1. HfSiO4 [I41/amd], +1.5% uniaxial strain along [001]: HSE06 calculated energy band gap 7.21 eV [experiment: unstrained HfSiO4 (amorphous): band gap = 6.0 eV]